Al<sub>3</sub>N<sub>2</sub>As [P3m1, No. 156] by PET-MAD-S 1.6 (machine-learned potential) -> Hill shear modulus 59.93 GPa, Hill Young's modulus E<sub>H</sub> 156.3 GPa, elastic stiffness constant C<sub>11</sub> 192.8 GPa, elastic stiffness constant C<sub>12</sub> 74.75 GPa, elastic stiffness constant C<sub>13</sub> 100.8 GPa, elastic stiffness constant C<sub>33</sub> 289.8 GPa
Ni<sub>2</sub>Cu<sub>3</sub>Al<sub>5</sub> [P4/mmm, No. 123] by SevenNet-l3i5 (machine-learned potential) (remark: doubtful: it relaxed to a cell whose proportions differ from the given one's by over 8%) -> Hill shear modulus 31.58 GPa, Hill Young's modulus E<sub>H</sub> 88.01 GPa, elastic stiffness constant C<sub>11</sub> 178.1 GPa, elastic stiffness constant C<sub>12</sub> 125.4 GPa, elastic stiffness constant C<sub>13</sub> 127.0 GPa, elastic stiffness constant C<sub>33</sub> 140.8 GPa
ordered InP<sub>0.5</sub>As<sub>0.5</sub> [R3m, No. 160] by GGA-PBE (remark: doubtful) -> Hill shear modulus 27.08 GPa, Hill Young's modulus E<sub>H</sub> 69.51 GPa, elastic stiffness constant C<sub>11</sub> 94.56 GPa, elastic stiffness constant C<sub>12</sub> 36.96 GPa, elastic stiffness constant C<sub>13</sub> 28.78 GPa, elastic stiffness constant C<sub>33</sub> 103.3 GPa
Li2CrF6 [P42/mnm] by PET-OMat-S (machine-learned potential) -> Hill shear modulus 23.14 GPa, Hill Young's modulus E<sub>H</sub> 60.16 GPa, elastic stiffness constant C<sub>11</sub> 77.26 GPa, elastic stiffness constant C<sub>12</sub> 44.31 GPa, elastic stiffness constant C<sub>13</sub> 27.33 GPa, elastic stiffness constant C<sub>33</sub> 98.19 GPa